Calculated properties

| compound | symmetry | method | result |
|---|---|---|---|
| monoclinic C10H6N2O6Re2 | P21/m, monoclinic | r2SCAN+rVV10 | average atomic basin volume of rhenium from Bader analysis 15.5 Å3; average atomic basin volume of carbon from Bader analysis 10.9 Å3; average atomic basin volume of oxygen from Bader analysis 18.8 Å3; average atomic basin volume of nitrogen from Bader analysis 11.7 Å3; average atomic basin volume of hydrogen from Bader analysis 6.9 Å3 |
| triclinic C10H11BrN3O3Re | P-1, triclinic | r2SCAN+rVV10 | average atomic basin volume of rhenium from Bader analysis 13.8 Å3; average atomic basin volume of carbon from Bader analysis 10.0 Å3; average atomic basin volume of oxygen from Bader analysis 19.3 Å3; average atomic basin volume of nitrogen from Bader analysis 13.6 Å3; average atomic basin volume of hydrogen from Bader analysis 6.2 Å3; average atomic basin volume of bromine from Bader analysis 38.3 Å3 |
| orthorhombic Ba5TaN5 | Pbcm, orthorhombic | r²SCAN | average atomic basin volume of barium from Bader analysis 26.6 Å3; average atomic basin volume of tantalum from Bader analysis 13.1 Å3; average atomic basin volume of nitrogen from Bader analysis 19.7 Å3 |
| LaRh3Pd2 | P6/mmm | r²SCAN | average atomic basin volume of lanthanum from Bader analysis 20.1 Å3; average atomic basin volume of rhodium from Bader analysis 17.7 Å3; average atomic basin volume of palladium from Bader analysis 16.4 Å3 |
| hexagonal NiSn | P6/mmm, hexagonal | r²SCAN | average atomic basin volume of nickel from Bader analysis 12.9 Å3; average atomic basin volume of tin from Bader analysis 21.1 Å3 |
| trigonal NaInF4 | P31, trigonal | r²SCAN | average atomic basin volume of sodium from Bader analysis 8.7 Å3; average atomic basin volume of indium from Bader analysis 10.8 Å3; average atomic basin volume of fluorine from Bader analysis 14.7 Å3 |
| monoclinic HgZnF5 | C2/c, monoclinic | r²SCAN | average atomic basin volume of mercury from Bader analysis 15.9 Å3; average atomic basin volume of zinc from Bader analysis 7.9 Å3; average atomic basin volume of fluorine from Bader analysis 14.8 Å3 |
| orthorhombic CaZnHf2N4 | Cmcm, orthorhombic | r²SCAN | average atomic basin volume of calcium from Bader analysis 12.2 Å3; average atomic basin volume of zinc from Bader analysis 9.4 Å3; average atomic basin volume of hafnium from Bader analysis 10.7 Å3; average atomic basin volume of nitrogen from Bader analysis 14.3 Å3 |
| SrCaPb2Cl8 | P2/m | r2SCAN+rVV10 | average atomic basin volume of strontium from Bader analysis 19.1 Å3; average atomic basin volume of calcium from Bader analysis 13.3 Å3; average atomic basin volume of lead from Bader analysis 24.2 Å3; average atomic basin volume of chlorine from Bader analysis 34.9 Å3 |
| monoclinic AgAs2O6 | C2/c, monoclinic | r²SCAN | average atomic basin volume of silver from Bader analysis 16.1 Å3; average atomic basin volume of arsenic from Bader analysis 7.6 Å3; average atomic basin volume of oxygen from Bader analysis 15.4 Å3 |
| tetragonal Ca2YAg3 | P4/mmm, tetragonal | r²SCAN | average atomic basin volume of calcium from Bader analysis 15.2 Å3; average atomic basin volume of yttrium from Bader analysis 17.0 Å3; average atomic basin volume of silver from Bader analysis 33.5 Å3 |
| rhombohedral Sr2RhSi | R3m, rhombohedral | r2SCAN+rVV10 | average atomic basin volume of strontium from Bader analysis 35.9 Å3; average atomic basin volume of rhodium from Bader analysis 30.2 Å3; average atomic basin volume of silicon from Bader analysis 22.7 Å3 |
| orthorhombic La5YAu6 | Immm, orthorhombic | r²SCAN | average atomic basin volume of lanthanum from Bader analysis 22.7 Å3; average atomic basin volume of yttrium from Bader analysis 15.7 Å3; average atomic basin volume of gold from Bader analysis 30.7 Å3 |
| tetragonal NiPd4Ag | P4/mmm, tetragonal | r²SCAN | average atomic basin volume of nickel from Bader analysis 10.5 Å3; average atomic basin volume of palladium from Bader analysis 15.5 Å3; average atomic basin volume of silver from Bader analysis 15.4 Å3 |
| TiP2O7 | P21/c | r²SCAN | average atomic basin volume of titanium from Bader analysis 6.8 Å3; average atomic basin volume of phosphorus from Bader analysis 2.8 Å3; average atomic basin volume of oxygen from Bader analysis 15.9 Å3 |
| orthorhombic Zr2Ni2Si3 | Cmcm, orthorhombic | r²SCAN | average atomic basin volume of zirconium from Bader analysis 13.6 Å3; average atomic basin volume of nickel from Bader analysis 13.0 Å3; average atomic basin volume of silicon from Bader analysis 16.4 Å3 |